We ran DFT-r2SCAN on the H_i–H_i center in alpha-SnO (charge +2, C1 symmetry, atom: the defect's H with the longer distance to its nearest O, with 1 O as neighbours) (remark: the structure may be metastable in r2SCAN) and found that its ωE (stiffest axis, all other atoms clamped) is 3148 cm^-1, its Einstein-oscillator wavenumber ν̃_E for one atom vibrating along its second-stiffest axis in an otherwise rigid lattice is 1023 cm^-1 and its Einstein wavenumber along the softest principal axis (all other atoms fixed) is 811 cm^-1. We ran RPBE on rescaled rev-vdW-DF2 geometries on Zr in place of one Ni atom 2.0 Å below the ferromagnetic Ni(111) surface (remark: the same calculation in rev-vdW-DF2 missed its lab check on pure metals) and found that its substitution energy of Zr for Ni relative to solid Zr and ferromagnetic bulk Ni is -1.14 eV and its energy change on moving the impurity to this site from an equivalent site 4.0 Å below the surface is -0.33 eV. When the reaction SiH2I2* → SiHI2* + H* on Si-terminated tetragonal MoSi2(112) precovered with 14.5 F per nm² (1.24 nm² cell) is calculated with optB88-vdW//rev-vdW-DF2 (remark: the same calculation in rev-vdW-DF2 missed its lab check on clean surfaces' barriers; the layer has a lower arrangement that the search missed; the surface itself rearranges; the layer rearranges into a higher form than its reference, and a lower one may exist; may include a further rebuilding of the surface; the clean surface was searched harder than the layer; it binds differently on the clean surface), the transition-state energy relative to that on the clean surface, both referenced to the gas phase is 1.19 eV. When Pb on C's site in Si2CN4 in Aea2 is calculated with DFT-r2SCAN (remark: the spin is unsure), the unpaired electron number in the q = +1 state is 1, the unpaired electron number in the q = 0 state is 0.0, the unpaired electron number in the q = -1 state is 1, the unpaired electron number in the q = -2 state is 0.0, the unpaired electron number in the q = -3 state is 1 and the local magnetic moment on the Pb atom in charge state +1, within its PAW sphere is 0.08 μ_B. We ran DFT-PBEsol on a single Rh adatom on hydroxylated monoclinic HfO2(-111), with 2.3 terminal OH and 2.3 bridging OH per nm² (unreacted with the surface) (remark: the same calculation in r2SCAN+rVV10 missed its lab check; may include a change of the surface itself) and found that its energy required to remove the adatom from the surface to vacuum as a free atom is 3.44 eV. When O_i in rhombohedral Bi2Te3 in R-3m (growth conditions chosen to minimise the dopant's formation energy, O chemical potential -1.87 eV referenced to the element) is calculated with r²SCAN+rVV10 with HSE06 band edges (remark: a lower state may be missing; not checked against measurements), the formation energy (charge 0, Fermi level at VBM) is 1.37 eV, the formation energy (charge -1, Fermi level at VBM) is 2.35 eV, the formation energy (charge -2, Fermi level at VBM) is 2.37 eV and the defect formation enthalpy with the Fermi energy at midgap is 1.37 eV. When the v_N–Ga_Al center in wurtzite AlN in P6_3mc (net magnetization 0 μB (q = +1), 1 μB (q = 0)) is calculated with DFT-r2SCAN (remark: from an extrapolated curve; such barriers missed their lab check, and real ones can be far lower), the Eb,n (classical, CC diagram, q = +1 before capture) is 0.14 eV. When Ir_Ti in rhombohedral BaTiO3 in R3m (optimal growth conditions for doping, Ir at 0 eV and Ti at -7.78 eV on a chemical-potential scale where the pure elements are 0) is calculated with r²SCAN with HSE06 band edges (remark: not checked against measurements), the defect formation enthalpy with the Fermi energy at midgap is 0.28 eV. We ran PBEsol ΔSCF on r²SCAN+rVV10 geometries on an N atom (bonded to H and 2 C, and to Ru of the surface) of intact adsorbed HNEt2 on bare Ru(0001) slab (surface coverage 0.99 nm⁻²) (remark: its lab check passed, but had no case like this) and found that its N 1s core-level binding energy relative to EF (calibrated against one experimental peak) is 399.65 eV. We ran r²SCAN+rVV10//rev-vdW-DF2 on the CH3Br–ScSi(010) adsorption system (scandium/silicon surface termination, Miller indices in the c < a < b setting) (remark: the same calculation in rev-vdW-DF2 missed its lab check on binding energies) and found that its ΔG of adsorption at 200 °C and a pressure of 10 Pa, harmonic adsorbate model is 0.36 eV, its ΔG of adsorption at 300 °C and a pressure of 10 Pa, harmonic adsorbate model is 0.57 eV and its ΔG of adsorption at 400 °C and a pressure of 10 Pa, harmonic adsorbate model is 0.78 eV. When gaseous SeF3 (name: selenium trifluoride) is calculated with G0W0@ωB97X-D3(BJ)//ωB97X-D3(BJ) (remark: not checked against measurements), the negative of the energy of occupied level 13 relative to vacuum, counted from the highest, degenerate levels grouped is 24.8 eV, the negative of the energy of occupied level 14 relative to vacuum, counted from the highest, degenerate levels grouped is 36.5 eV and the negative of the energy of occupied level 15 relative to vacuum, counted from the highest, degenerate levels grouped is 38.7 eV. We ran r²SCAN+rVV10 on rescaled r²SCAN geometries on P_i in Ni3Al in Pm-3m (p(P2) = 1 bar, compound formation neglected) (remark: not checked against measurements; run without spin, though r2SCAN would give the crystal moments) and found that its log₁₀ solubility of P (P/host atomic ratio) at 800 °C is -2.9. When Mn_Si at the coincidence interface of B20 CoSi(001) with O-terminated α-quartz SiO2(0001) (substitutional on Si (1.3 Å from the interface plane, one solute per 1.54 nm²), 8:7 commensurate cells, misorientation 0°, SiO2 strains 2.9% and 1.8%) is calculated with DFT-r2SCAN (remark: not checked against measurements; an idealized interface, with no sites tried inside the SiO2; the partner has distorted; r2SCAN probably overstates its magnetism; the host has moments that may be an artifact; the interface was relaxed in a higher electronic state), the segregation energy E_seg (zero: solute substituting in bulk CoSi, negative: bound) is -0.66 eV. We ran HSE06//r²SCAN+rVV10 on the reaction O(surface) + 2 HCl(g) → 2 Cl(surface) + H2O(g) on clean rutile GeO2(110) surface after O → 2 Cl exchange at 3.7 O sites per nm² (periodic surface cell, 1.07 nm² in area) (remark: not checked against measurements; sensitive to the slab's thickness) and found that its mean ΔE_rxn from zero up to this coverage is -0.44 eV and its ΔEr averaged over the coverage interval starting at 2.8 nm⁻² and ending at this coverage is 0.57 eV. We ran HISS on S_O in monoclinic Ga2O3 (at the O site with 3 Ga neighbors (average distance 1.91 Å), spin moment 0 μB in the +4 charge state and 1 μB in the +3 charge state, with the +4 charge state in a metastable structure) (remark: it has rearranged away from the named sites; the same atoms are lower as another defect; a lower electronic state was found; one charge is never the lowest (negative U); from an extrapolated curve; such values missed their lab check) and found that its reorganization energy in charge state +3, from the optimized geometry of charge state +4 is 2.87 eV. When thermal ALD of Mo5Si3 on Si-terminated Mo5Si3(110) from MoF5, then SiH3CH3 (doses: 10 Pa for 2 s then 100 Pa for 10 s, with 5 s purges) is calculated with a mean-field microkinetic model on RPBE//rev-vdW-DF2 (worse than guessing on published processes) (remark: this model missed its lab check; growth from the precursor alone may be false; saturation is unsure, as dense layers rebuild the surface; no growth of Mo5Si3, with solid C favoured; that may be false, as this functional puts deposition too far uphill), the net growth per cycle of molybdenum at a deposition temperature of 100 °C is 0.00 atoms/nm², the net growth per cycle of silicon at a deposition temperature of 100 °C is 0.00 atoms/nm², the net growth per cycle of molybdenum at a deposition temperature of 200 °C is 0.00 atoms/nm², the net growth per cycle of silicon at a deposition temperature of 200 °C is 0.00 atoms/nm², the net growth per cycle of molybdenum at a deposition temperature of 300 °C is 0.00 atoms/nm² and the net growth per cycle of silicon at a deposition temperature of 300 °C is 0.00 atoms/nm².